| Compound | Symmetry | System | Theory | Remark | Result |
|---|---|---|---|---|---|
| K1 N4 Rb1 | C2/m | (010)-oriented surface, d_slab = 8.9 Å | r2SCAN | - | density of states within about 0.2 eV of the Fermi energy 0.715 states/eV per atom |
| Ni1 V1 | P4/mmm | - | PBEsol | - | density of states within about 0.2 eV of the Fermi energy 0.893 states/eV per atom; average Fermi velocity 3.731 10⁵ m/s; shear modulus (VRH average) 92.95 GPa; Hill-averaged Young's modulus 245.6 GPa; elastic stiffness c11 409.8 GPa; elastic stiffness c12 104.8 GPa |
| Ni3 Rh2 | - | (001) surface slab, around 13 Å thick, {110} surface in the parent cubic setting | vdW-DF-cx | - | density of states within about 0.2 eV of the Fermi energy 2.032 states/eV per atom; spin polarization near the Fermi level -23.89 %; largest on-site spin moment 0.612 μB |
| Ta1 Zn3 | P63/mmc | (0001)-oriented surface, d_slab = 20.0 Å | r2SCAN+SOC | doubtful | density of states within about 0.2 eV of the Fermi energy 0.475 states/eV per atom |
| Al4 Ir3 Pt1 | P4/mmm | (110)-oriented surface, d_slab = 10.3 Å | r2SCAN | - | density of states within about 0.2 eV of the Fermi energy 0.442 states/eV per atom |
| Al2 Nb3 | P4/mbm | (100)-oriented surface, d_slab = 10.4 Å | r2SCAN+SOC | - | density of states within about 0.2 eV of the Fermi energy 0.719 states/eV per atom |
| Cd1 Sn4 Te5 | I4/m | (100)-oriented surface, d_slab = 14.8 Å | PBEsol | - | density of states within about 0.2 eV of the Fermi energy 0.110 states/eV per atom |
| TiNb2Mo3 | P4/mmm | (110) surface, 6.7 Å film | BEEF-vdW | doubtful | density of states within about 0.2 eV of the Fermi energy 1.143 states/eV per atom |
| Al1 C2 Ga1 Ta4 | P-6m2 | (11-20)-oriented surface, d_slab = 7.7 Å | PBEsol | - | density of states within about 0.2 eV of the Fermi energy 0.641 states/eV per atom |
| Au1 Ge1 La1 | P-6m2 | - | PBEsol+D3(BJ) | - | density of states within about 0.2 eV of the Fermi energy 0.692 states/eV per atom; average Fermi velocity 2.993 10⁵ m/s |
| Ge1 Ni4 Zn3 | I4/mmm | (100)-oriented surface, d_slab = 3.8 Å | r2SCAN | doubtful | density of states within about 0.2 eV of the Fermi energy 0.600 states/eV per atom |
| S4 Sc1 Y4 | I4/m | (100)-oriented surface, d_slab = 8.4 Å | r2SCAN | - | density of states within about 0.2 eV of the Fermi energy 0.554 states/eV per atom |
| Ag3 Al3 Co2 | Cm | - | r2SCAN | - | density of states within about 0.2 eV of the Fermi energy 0.324 states/eV per atom; spin polarization near the Fermi level -25.53 %; largest on-site spin moment 1.790 μB |
| Al1 Au6 Ba2 Mg1 | R-3m | (11-20)-oriented surface, d_slab = 10.3 Å | LDA | - | density of states within about 0.2 eV of the Fermi energy 0.400 states/eV per atom |
| Ca2 Ru1 Zn6 | P-3m1 | - | LDA | - | density of states within about 0.2 eV of the Fermi energy 0.418 states/eV per atom |
| C1 Mg2 Y6 | C2/m | - | v2-sregTM | - | density of states within about 0.2 eV of the Fermi energy 0.842 states/eV per atom |
| LaCuIrGe2 | I-4m2 | (100) surface, 6.3 Å film | PBEsol | - | density of states within about 0.2 eV of the Fermi energy 0.528 states/eV per atom |
| ilmenite-type CoTiO3 | - | (0001)-oriented surface, d_slab = 13.8 Å | r2SCAN | - | density of states within about 0.2 eV of the Fermi energy 0.340 states/eV per atom; spin polarization near the Fermi level -100 %; largest on-site spin moment 2.654 μB |
| Ba1 Ga2 Ge2 | P-3m1 | (10-11)-oriented surface, d_slab = 10.0 Å | rev-vdW-DF2 | - | density of states within about 0.2 eV of the Fermi energy 0.136 states/eV per atom |
| ScAg8 | I4/mmm | (110) surface, 12.2 Å film | BLYP | - | density of states within about 0.2 eV of the Fermi energy 0.486 states/eV per atom |
| Au1 Ca4 N2 Sn1 | Amm2 | (010)-oriented surface, d_slab = 8.7 Å | BEEF-vdW | - | density of states within about 0.2 eV of the Fermi energy 0.496 states/eV per atom |
| Fe3Al | - | (10-10) film, about 9 Å thick ({10-10} on the underlying hexagonal axes), with Ru for the outermost Fe | r2SCAN | - | density of states within about 0.2 eV of the Fermi energy 0.762 states/eV per atom; spin polarization near the Fermi level -40.75 %; largest on-site spin moment 2.623 μB |
| Ag1 Mn1 Se2 | P-3m1 | (10-10)-oriented surface, d_slab = 6.5 Å | HSE06 | - | density of states within about 0.2 eV of the Fermi energy 0.275 states/eV per atom; spin polarization near the Fermi level 99.98 %; largest on-site spin moment 4.314 μB |
| Ag1 Cu2 Ni1 | R3m | (11-20)-oriented surface, d_slab = 6.6 Å | vdW-DF-cx | - | density of states within about 0.2 eV of the Fermi energy 0.682 states/eV per atom; spin polarization near the Fermi level -32.83 %; largest on-site spin moment 0.484 μB |
| B4 Ca1 V1 | P6/mmm | - | r2SCAN | - | density of states within about 0.2 eV of the Fermi energy 0.378 states/eV per atom |
| BaPt3 | R-3m | (11-20) surface, 9.1 Å film | HSEsol+SOC | - | density of states within about 0.2 eV of the Fermi energy 0.552 states/eV per atom |
| Rh2 Ti2 Y1 | I4/mmm | (100)-oriented surface, d_slab = 4.2 Å | r2SCAN+SOC | - | density of states within about 0.2 eV of the Fermi energy 1.157 states/eV per atom |
| Ba2 N1 | R-3m | (11-20)-oriented surface, d_slab = 7.9 Å | LDA | - | density of states within about 0.2 eV of the Fermi energy 0.374 states/eV per atom |
| HfPdAs | P-62m | (10-10) surface, 5.7 Å film | r2SCAN+SOC | - | density of states within about 0.2 eV of the Fermi energy 0.738 states/eV per atom |
| Ir2 Si2 Sr1 | I4/mmm | (100)-oriented surface, d_slab = 8.2 Å | BLYP | - | density of states within about 0.2 eV of the Fermi energy 0.391 states/eV per atom |
| C1 N2 Ti6 | P42/mnm | (001)-oriented surface, d_slab = 13.7 Å | HSE06 | - | density of states within about 0.2 eV of the Fermi energy 0.444 states/eV per atom |
| Al1 Cu2 Pt1 | F-43m | (110)-oriented surface, d_slab = 6.3 Å | HSE06 | doubtful | density of states within about 0.2 eV of the Fermi energy 0.356 states/eV per atom |